LDA gives GaGeSe (R-3m) a volume per atom of 23.3 A^3/atom.